AlHCl* -> AlCl* + H* on γ-TiAl(110) with Al termination / optB88-vdW//rev-vdW-DF2 (remark: this method puts whole depositions too far uphill) / Δ_rE for separately adsorbed species -0.47 eV
clean β-Si3N4(0001), etch step *NH2 + *NH → *N + NH3(g) (NH3 forming from NH2 and a neighbouring NH; once the site has reacted with 3 HF), lateral cell area of 1.50 nm² / RPBE//r2SCAN+rVV10 (remark: not checked against measurements; the initial surface may have a lower form; the surface is metastable, as it has a lower form) / overall reaction energy to the desorbed products 1.09 eV / ΔE_rxn before desorption of the products -0.25 eV
reaction IrO(EtCp)* → Ir(EtCp)* + O* on Ir(211) / r2SCAN+rVV10//rev-vdW-DF2 (remark: this method puts whole depositions too far uphill) / Δ_rE for separately adsorbed species -0.98 eV
decomposition of adsorbed SiH3N(CH3)2 to adsorbed N(CH3)2 and adsorbed SiH3 on the Mo(110) surface / RPBE//rev-vdW-DF2 (remark: not checked against measurements) / Δ_rE for separately adsorbed species -0.17 eV
a-SiO2 surface, OH coverage 4.1 nm⁻², reaction O-H* + (O)2WCl3* → (O)3WCl2* + HCl (later ligand exchange; following O-H* + WCl5 → O-WCl4* + HCl and then O-H* + O-WCl4* → (O)2WCl3* + HCl; the grafted W is bonded to two O of the surface), 1.45 nm² slab cell / r2SCAN+rVV10 (remark: not checked against measurements; may be largely strain; one patch of a glass that a learned potential made) / reaction energy with products at infinite separation 1.21 eV / energy of reaction to the adsorbed products (desorption not included) 0.82 eV / desorption energy of the gas-phase product 0.40 eV
the reaction C2* → 2 C* on Cu(111) / r2SCAN+rVV10//rev-vdW-DF2 (remark: not checked against measurements) / Δ_rE for separately adsorbed species 3.19 eV
the reaction N(CH3)2* → CH3NCH2* + H* on Si-terminated C54-TiSi2(111) / rev-vdW-DF2 (remark: not checked against measurements) / Δ_rE for separately adsorbed species 0.12 eV
fragmentation of adsorbed CHCC into CH and C2 adspecies on Si-terminated t-MoSi2(112) / optB88-vdW//rev-vdW-DF2 (remark: not checked against measurements; the surface itself rearranges) / Δ_rE for separately adsorbed species 0.80 eV
surface reaction CH2C(CH2)NH* → CH2C(CH2)N* + H* on the Ni-terminated δ-Ni2Si(100) surface (axes b < a < c) / r2SCAN+rVV10//rev-vdW-DF2 (remark: not checked against measurements) / Δ_rE for separately adsorbed species 0.15 eV
hydroxylated monoclinic HfO2(-111), with 2.3 terminal OH and 2.3 bridging OH per nm², reaction O-H* + WF6 → O-WF5* + HF (first ligand exchange), 1.31 nm² cell / RPBE//r2SCAN+rVV10 (remark: not checked against measurements) / reaction energy ΔE, separated reactants → separated products, at the most favorable site found -0.74 eV
bare TiN(100), reaction MoCl5 → MoCl4* + Cl* at a full inhibitor layer of butanal (bound by butanal → C4H7O* + ½ H2; 5.6 per nm²), 1.78 nm² cell / optB88-vdW//r2SCAN+rVV10 (remark: not checked against measurements; other bonds change too; the inhibitors move aside, over an unknown barrier) / ΔE_rxn (separated reactants → adsorbed products) -0.92 eV
the reaction Al(N(CH3)2)3I* → Al(N(CH3)2)3* + I* on Al-terminated Al3Ti(110) / r2SCAN+rVV10//rev-vdW-DF2 (remark: this method puts whole depositions too far uphill) / Δ_rE for separately adsorbed species -0.52 eV
bare ruthenium(0001), reaction Ru(dmpd)2 → C14H21Ru* + H* (by C-H scission; Ru(dmpd)2 = bis(2,4-dimethylpentadienyl)ruthenium) at a full inhibitor layer of (dimethylamino)trimethylsilane (bound by SiMe3(NMe2) → SiC5H14N* + ½ H2; 1.9 per nm²), lateral cell area: 1.57 nm² / r2SCAN+rVV10 (remark: not checked against measurements; the inhibitors move aside, over an unknown barrier) / ΔE_rxn (separated reactants → adsorbed products) -0.12 eV
AlH(CH3)2I* + TaI4* → Ta(CH3)I4* + AlH(CH3)I* step on the (110) surface of Al3Ta with Al termination / rev-vdW-DF2 (remark: this method puts whole depositions too far uphill) / Δ_rE for separately adsorbed species 0.64 eV
reaction Ru(Me-amd)(CO)* → Ru(Me-amd)* + CO* on Ru/Si-terminated CsCl-type RuSi(110), Me-amd: N,N'-dimethylacetamidinate / RPBE//rev-vdW-DF2 (remark: this method puts whole depositions too far uphill) / Δ_rE for separately adsorbed species 0.24 eV
a-InGaZnO4 surface, OH coverage 6.9 nm⁻², reaction O-H* + O-AlEt2* → (O)2AlEt* + C2H6 (later ligand exchange; following O-H* + AlEt3 → O-AlEt2* + C2H6; the grafted Al is bonded to one O and one OH of the surface), 1.16 nm² slab cell / r2SCAN+rVV10 (remark: not checked against measurements; one patch of a glass that a learned potential made; other bonds change too) / reaction energy with products at infinite separation 1.10 eV
the reaction BH3* → BH2* + H* on Ni(111) / rev-vdW-DF2 (remark: not checked against measurements) / Δ_rE for separately adsorbed species -0.07 eV
Si0.5Ge0.5(100) 2×1 with a single H bonded to each dimer atom, etch step H(g) → H (on its neighbour Ge), with the surface's Ge-Ge parted (the first reaction of H• near the Ge-Ge back bond of (*Ge)2GeH2; once the site has reacted with 1 H2), lateral cell area of 1.22 nm² / HSE06-D3(BJ)//r2SCAN+rVV10 with a ωB97M-V cluster correction (remark: not checked against measurements; one random arrangement of the alloy) / reaction energy from the separated reactants to the product -0.86 eV
*H2O + *O → 2 *OH over CoSi2(110) (Co/Si-terminated) / RPBE//rev-vdW-DF2 (remark: not checked against measurements) / Δ_rE for separately adsorbed species -0.04 eV
reaction AlI* → Al* + I* on Al-terminated θ-CuAl2(001) / optB88-vdW//rev-vdW-DF2 (remark: this method puts whole depositions too far uphill) / Δ_rE for separately adsorbed species -0.20 eV
bare (10-10) surface of GaN, etch step *NH2 + *NH → *N + NH3(g) (NH3 forming from NH2 and a neighbouring NH; once the site has reacted with 3 HF), periodic slab with a lateral area of 0.99 nm² / HSE06-D3(BJ)//r2SCAN+rVV10 (remark: not checked against measurements; the initial surface may have a lower form) / energy of reaction to form the isolated products 4.51 eV / reaction energy (to the adsorbed products, before desorption) 2.58 eV
decomposition of adsorbed SiFCH3 to adsorbed CH3 and adsorbed SiF on the W(110) surface / optB88-vdW//rev-vdW-DF2 (remark: not checked against measurements) / Δ_rE for separately adsorbed species -0.66 eV
hydroxylated monoclinic-phase ZrO2 (-111), bridging OH site density 4.5 per nm², reaction OH* + aniline → NHPh* + H2O (surface group's replacement), 1.33 nm² slab cell / r2SCAN+rVV10 (remark: not checked against measurements; the product isn't quite the equation's) / ΔE_rxn from the separated reactants to the separated products 0.06 eV / energy of reaction from isolated reactants to adsorbed products, before any product desorbs -1.19 eV / desorption energy of the gas-phase product 1.26 eV
surface reaction cyclo[C(CH3)(SiCl3)CHCHCHCH](ads) → MeCp(ads) + SiCl3(ads) on PtSi(011) with Si termination (b < a < c setting) / RPBE//rev-vdW-DF2 (remark: not checked against measurements) / Δ_rE for separately adsorbed species -0.77 eV
amorphous TiO2 with 4.1 OH per nm², reaction O-H* + Hf(NMe2)4 → O-Hf(NMe2)3* + HNMe2 (Hf(NMe2)4 = tetrakis(dimethylamido)hafnium) at a full inhibitor layer of pyridine (bound by pyridine + H* → C5H6N*; 1.4 per nm²), less one molecule per cell,, 1.46 nm² cell / rev-vdW-DF2//r2SCAN+rVV10 (remark: not checked against measurements; one patch of a glass that a learned potential made) / ΔE_rxn (separated reactants → adsorbed products) -2.93 eV / ΔE_rxn (separated reactants → separated products) -1.66 eV
the reaction CH3OH* → CH3O* + H* on Al/Co-terminated CoAl(110) / r2SCAN+rVV10//rev-vdW-DF2 (remark: not checked against measurements; the slab's lower magnetic state isn't used) / Δ_rE for separately adsorbed species -1.55 eV
amorphous Al2O3 with 7.2×10¹⁴ OH/cm², reaction O-[C4H12NSi]* + MoCp2H2 → O-MoH(C5H5)2* + [C4H12NSi]H (MoCp2H2 = bis(cyclopentadienyl)dihydridomolybdenum) at a full inhibitor layer of bis(dimethylamino)dimethylsilane (bound by SiMe2(NMe2)2 + H* → SiC4H12N* + C2H7N; 1.8 per nm²), lateral cell area: 1.11 nm² / optB88-vdW//r2SCAN+rVV10 (remark: not checked against measurements; one patch of a glass that a learned potential made; the separated products may be too high; the slab has a lower form) / ΔE_rxn (separated reactants → separated products) 1.87 eV
clean Ge-terminated Si(001)-(2×1), reaction Ga (second layer) + Ge (top layer) → Ga (top layer) + Ge (second layer) (direct exchange between the top two layers; the two bonded atoms swap places directly, with no adatom or vacancy to help), 2.36 nm² slab cell / RPBE//r2SCAN+rVV10 (remark: not checked against measurements) / reaction energy (negative = exothermic) -0.73 eV / ΔE_r (product at best site found) -0.46 eV
elementary step *SiHN(C(CH3)(NCH(CH3)2))(CH(CH3)2) → *SiN(C(CH3)(NCH(CH3)2))(CH(CH3)2) + *H on the Ni/Si termination of NiSi(111) / rev-vdW-DF2 (remark: not checked against measurements; the surface itself rearranges) / Δ_rE for separately adsorbed species -0.78 eV
H-covered Ge(001)-2×1, strained by −1.5% in its plane, reaction H* + H* → H2(g) (recombinative desorption; both atoms leave one Ge atom) with both atoms from the first of two neighbouring top atoms that aren't dimerised (GeH-H and GeH-H), 2.48 nm² slab cell / HSE06-D3(BJ)//r2SCAN+rVV10 (remark: not checked against measurements) / reaction energy with products at infinite separation 0.92 eV / energy of reaction to the adsorbed products (desorption not included) 1.01 eV
elementary step *NH3 + *F → *NH2 + *HF on the Si-terminated (011) surface of IrSi (b < a < c setting) / rev-vdW-DF2 (remark: not checked against measurements) / Δ_rE for separately adsorbed species 1.64 eV
reaction Sc(Cp)* → Sc* + (Cp)* on Al/Sc-terminated Al3Sc(111) / optB88-vdW//rev-vdW-DF2 (remark: this method puts whole depositions too far uphill) / Δ_rE for separately adsorbed species 1.25 eV